Simulation summary

Compound, Case, Functional, Remark, Energy relative to the wurtzite phase [meV per formula unit]
layered hexagonal (held flat) AlN with Yb on 8.33% of the cation sites, "stress-free, one quasi-random Al44Yb4N48 cell", HSE06 on r²SCAN+rVV10 geometries, not checked against measurements, 204.9
ZB GaN containing 33.3% scandium (cation basis), "relaxed lattice parameters and positions (zero stress), one Ga32Sc16N48 SQS, no configurational averaging", LDA, not checked against measurements, 53.4
"Mg-doped layered hexagonal ZnO (4.17% of cation sites, layers held flat)", "relaxed lattice parameters and positions (zero stress), one Zn46Mg2O48 SQS, no configurational averaging", r²SCAN+rVV10, not checked against measurements, 99.9
zinc blende GaN with La on 25% of the cation sites, "stress-free, one quasi-random Ga36La12N48 cell", r²SCAN+rVV10, not checked against measurements; sensitive to the k-mesh or electronic state, 72.9
zinc blende AlN co-doped with 16.7% Be and 16.7% Hf on the cation sites, "relaxed lattice parameters and positions (zero stress), one Al32Be8Hf8N48 SQS, no configurational averaging", LDA, not checked against measurements; sensitive to the k-mesh or electronic state, 58.4
"(Mg, Zr) co-doped layered hexagonal GaN with 12.5% Mg and 12.5% Zr on the cation sites, layers held flat", "relaxed lattice parameters and positions (zero stress), one Ga36Mg6Zr6N48 SQS, no configurational averaging", r2SCAN, not checked against measurements, 283.1
B-doped rocksalt Al0.67Sc0.33N with 2.08% of the cation sites substituted, "relaxed lattice parameters and positions (zero stress), one Al31Sc16BN48 SQS, no configurational averaging", HSE06 on r²SCAN+rVV10 geometries, the same calculation in r2SCAN+rVV10 missed its lab check, 119.3
ZB ZnO containing 33.3% magnesium (cation basis), "relaxed lattice parameters and positions (zero stress), one Zn32Mg16O48 SQS, no configurational averaging", r²SCAN+rVV10, not checked against measurements, 28.4
ZB GaN containing 25% dysprosium (cation basis), "relaxed lattice parameters and positions (zero stress), one Ga36Dy12N48 SQS, no configurational averaging", HSE06 on r²SCAN+rVV10 geometries, not checked against measurements, 79.7
"Y-doped layered hexagonal Al0.83Sc0.17N (16.7% of cation sites, layers held flat)", "relaxed lattice parameters and positions (zero stress), one Al32Sc8Y8N48 SQS, no configurational averaging", LDA, not checked against measurements, 106.2
"Lu-doped layered hexagonal Al0.83Sc0.17N (4.17% of cation sites, layers held flat)", "relaxed lattice parameters and positions (zero stress), one Al38Sc8Lu2N48 SQS, no configurational averaging", r2SCAN, not checked against measurements, 160.1
Mg-doped rocksalt ZnO with 25% of the cation sites substituted, "relaxed lattice parameters and positions (zero stress), one Zn36Mg12O48 SQS, no configurational averaging", r²SCAN+rVV10, this method missed its lab check, 46.8
zinc-blende Zn0.67Mg0.33O doped with 4.17% Na on the cation sublattice and compensated by 2.08% vacancies on the O sublattice, "relaxed lattice parameters and positions (zero stress), one Zn30Mg16Na2O47 SQS, no configurational averaging", r2SCAN, not checked against measurements, 35.4
rock salt Ga0.75Sc0.25N with In on 12.5% of the cation sites, "stress-free, one quasi-random Ga30Sc12In6N48 cell", r2SCAN, the same calculation in r2SCAN+rVV10 missed its lab check, 494.4
rock salt AlN with Ca on 12.5% of the cation sites and Hf on 12.5% of the cation sites, "stress-free, one quasi-random Al36Ca6Hf6N48 cell", r2SCAN, the same calculation in r2SCAN+rVV10 missed its lab check, 285.8
rock salt Al0.67Sc0.33N with In on 16.7% of the cation sites, "stress-free, one quasi-random Al24Sc16In8N48 cell", r2SCAN, the same calculation in r2SCAN+rVV10 missed its lab check, 214.0
"(Mg, Ta) co-doped layered hexagonal AlN with 8.33% Mg and 4.17% Ta on the cation sites, layers held flat", "relaxed lattice parameters and positions (zero stress), one Al42Mg4Ta2N48 SQS, no configurational averaging", HSE06 on r²SCAN+rVV10 geometries, not checked against measurements, 163.1
Lu-doped rocksalt AlN with 41.7% of the cation sites substituted, "relaxed lattice parameters and positions (zero stress), one Al28Lu20N48 SQS, no configurational averaging", HSE06 on r²SCAN+rVV10 geometries, the same calculation in r2SCAN+rVV10 missed its lab check, 217.1
"(Ca, Zr) co-doped layered hexagonal GaN with 25% Ca and 25% Zr on the cation sites, layers held flat", "relaxed lattice parameters and positions (zero stress), one Ga24Ca12Zr12N48 SQS, no configurational averaging", r2SCAN, not checked against measurements, 136.0
"cation-vacancy-compensated O-doped zinc blende Al0.67Sc0.33N (O on 6.25% of anion sites, vacancies on 2.08% of cation sites)", "relaxed lattice parameters and positions (zero stress), one Al31Sc16N45O3 SQS, no configurational averaging", r²SCAN+rVV10, not checked against measurements, 117.1
zinc blende AlN co-doped with 4.17% Ca and 4.17% Hf on the cation sites, "relaxed lattice parameters and positions (zero stress), one Al44Ca2Hf2N48 SQS, no configurational averaging", r2SCAN, not checked against measurements, 72.6
Mg/V co-doped rocksalt AlN with 16.7% Mg and 8.33% V on the cation sites, "relaxed lattice parameters and positions (zero stress), one Al36Mg8V4N48 SQS, no configurational averaging", PBEsol, the same calculation in r2SCAN+rVV10 missed its lab check, 119.0
Mg/V co-doped rocksalt AlN with 4.17% Mg and 2.08% V on the cation sites, "relaxed lattice parameters and positions (zero stress), one Al45Mg2VN48 SQS, no configurational averaging", PBEsol, the same calculation in r2SCAN+rVV10 missed its lab check, 181.0
Mg/Hf co-doped rocksalt Al0.67Sc0.33N with 8.33% Mg and 8.33% Hf on the cation sites, "relaxed lattice parameters and positions (zero stress), one Al24Sc16Hf4Mg4N48 SQS, no configurational averaging", r²SCAN+rVV10, this method missed its lab check, 1.4